Within r²SCAN+rVV10, the short-circuited Pt/PbTiO3/Pt heterostructure (tetragonal P4mm film, all layers (001)-oriented) (17 cation planes thick, ending in PbO, fcc Pt strained to fit the film, abrupt single-domain model, with Ba in place of all the outermost cations at its top interface, at the top electrode) (remark: this method missed its lab check; carriers spilled into the film in r2SCAN+rVV10, so barriers and fields reflect a pinned band edge, not the interface; includes any change in the interface's bonding) is found to have an electron barrier with polarization pointing away from the electrode minus that with it pointing toward the electrode of 1.63 eV and an effective electrode screening length (λ_eff) of 0.094 Å.

Within r²SCAN+rVV10, the short-circuited Rh/PbZr0.5Ti0.5O3/Rh heterostructure (tetragonal P4mm film, all layers (001)-oriented) (17-cation-plane film ending in (Zr,Ti)O2, chemically ordered alloy, fcc Rh lattice-matched to the film, atomically abrupt single-domain model) (remark: this method missed its lab check; the electrode is strained by up to 6.0%; includes any change in the interface's bonding) is found to have an electron barrier with polarization pointing away from the electrode minus that with it pointing toward the electrode of 0.98 eV and an effective electrode screening length (λ_eff) of 0.057 Å.

Within LDA on r²SCAN+rVV10 geometries, ferroelectric orthorhombic (Pca2_1) HfO2(111) sandwiched between short-circuited Pd(111) electrodes (6 cation monolayers, single-domain state, abrupt contacts to face-centred cubic Pd strained onto the film, P defined relative to centrosymmetric cubic fluorite) (remark: the same calculation in r2SCAN+rVV10 missed its lab check; includes any change in the interface's bonding) is found to have an electron barrier with polarization pointing away from the electrode minus that with it pointing toward the electrode of 0.17 eV.

Within r²SCAN+rVV10, ferroelectric orthorhombic (Pca2_1) Hf0.5Zr0.5O2(111) sandwiched between short-circuited Ir(111) electrodes (6 cation planes thick, ordered alloy, fcc Ir strained to fit the film, abrupt single-domain model, polarization counted from cubic fluorite, with 1/2 O removed for each outermost cation at its top interface, at the bottom electrode) (remark: this method missed its lab check; includes any change in the interface's bonding) is found to have an electron barrier with polarization pointing away from the electrode minus that with it pointing toward the electrode of -0.20 eV and an effective electrode screening length (λ_eff) of -0.027 Å.

Within LDA on r²SCAN+rVV10 geometries, a shorted capacitor of polar (Pca21) Hf0.5Zr0.5O2 (001) between O-ended RuO2(100) electrodes (8 cation planes thick, ordered alloy, rutile RuO2 strained to fit the film, abrupt single-domain model, polarization counted from cubic fluorite, with 1/2 O removed and 1/2 N added for each outermost cation at its top interface, at the bottom electrode) (remark: the same calculation in r2SCAN+rVV10 missed its lab check; an electrode reconstructed; sensitive to spin; includes any change in the interface's bonding) is found to have an electron barrier with polarization pointing away from the electrode minus that with it pointing toward the electrode of 1.69 eV.

Within RPBE on r²SCAN+rVV10 geometries, a polar Pca2_1 HfO2(001) slab between the Ti faces of two TiN(111) electrodes shorted together (8 cation planes thick, rock-salt TiN strained to fit the film, abrupt single-domain model, polarization counted from cubic fluorite, with 1/2 F added for each outermost cation at its top interface, at the top electrode) (remark: the same calculation in r2SCAN+rVV10 missed its lab check; includes any change in the interface's bonding) is found to have an electron barrier with polarization pointing away from the electrode minus that with it pointing toward the electrode of 0.50 eV.

the short-circuited Cr/PbTiO3/Cr heterostructure (tetragonal P4mm film, all layers (001)-oriented) (16 cation planes thick, ending in TiO2 below and PbO above, bcc Cr strained to fit the film, abrupt single-domain model, at the bottom electrode) was studied in RPBE on r²SCAN+rVV10 geometries (remark: the same calculation in r2SCAN+rVV10 missed its lab check; carriers spilled into the film in r2SCAN+rVV10, so barriers and fields reflect a pinned band edge, not the interface; sensitive to the k-mesh; includes any change in the interface's bonding), where its electron barrier with polarization pointing away from the electrode minus that with it pointing toward the electrode equals 0.47 eV.

Within RPBE on r²SCAN+rVV10 geometries, wurtzite Al0.75Y0.25N(0001) sandwiched between short-circuited B-terminated ZrB2(0001) electrodes (monodomain layer 8 cation planes thick, lower-fraction cation ordered into zigzag chains, abrupt junctions, ZrB2 (AlB2 prototype) strained to be commensurate with the layer) (remark: the same calculation in r2SCAN+rVV10 missed its lab check; the electrode is strained by up to 5.6%; includes any change in the interface's bonding) is found to have an electron barrier with polarization pointing away from the electrode minus that with it pointing toward the electrode of -0.98 eV.

a shorted metal-ferroelectric-metal structure of Pca2_1 HfO2(111) with Ru(0001) as top and bottom electrodes (6 cation planes thick, hcp Ru strained to fit the film, abrupt single-domain model, polarization counted from cubic fluorite, with 1/2 O removed for each outermost cation at its top interface, at the top electrode) was studied in PBEsol with a finer k-mesh on r²SCAN+rVV10 geometries (remark: the same calculation in r2SCAN+rVV10 missed its lab check; includes any change in the interface's bonding), where its electron barrier with polarization pointing away from the electrode minus that with it pointing toward the electrode equals 0.08 eV.

ferroelectric orthorhombic (Pca2_1) Hf0.5Zr0.5O2(111) sandwiched between short-circuited Pt(111) electrodes (6 cation planes thick, ordered alloy, fcc Pt strained to fit the film, abrupt single-domain model, polarization counted from cubic fluorite, with W in place of all the outermost cations and 1 O added for each outermost cation at its top interface, at the bottom electrode) was studied in r²SCAN+rVV10 (remark: this method missed its lab check; an electrode reconstructed; sensitive to spin; includes any change in the interface's bonding), where its electron barrier with polarization pointing away from the electrode minus that with it pointing toward the electrode equals -0.04 eV and its effective electrode screening length (λ_eff) equals -0.007 Å.

a shorted metal-ferroelectric-metal structure of Pca2_1 Hf0.5Zr0.5O2(001) with W(110) as top and bottom electrodes (8 cation planes thick, ordered alloy, bcc W strained to fit the film, single domain, polarization counted from cubic fluorite, with Sn in place of all the outermost cations at its top interface, at the top electrode) was studied in LDA on r²SCAN+rVV10 geometries (remark: the same calculation in r2SCAN+rVV10 missed its lab check; an interface reacted; includes any change in the interface's bonding), where its electron barrier with polarization pointing away from the electrode minus that with it pointing toward the electrode equals -0.10 eV.

Within TASK on r²SCAN+rVV10 geometries, a polar Pca2_1 Hf0.5Zr0.5O2(001) slab between the Ti faces of two TiN(111) electrodes shorted together (8 cation planes thick, ordered alloy, rock-salt TiN strained to fit the film, abrupt single-domain model, polarization counted from cubic fluorite, with Ta in place of the metal of the electrode's first plane at its top interface, at the top electrode) (remark: the same calculation in r2SCAN+rVV10 missed its lab check; includes any change in the interface's bonding) is found to have an electron barrier with polarization pointing away from the electrode minus that with it pointing toward the electrode of -0.41 eV.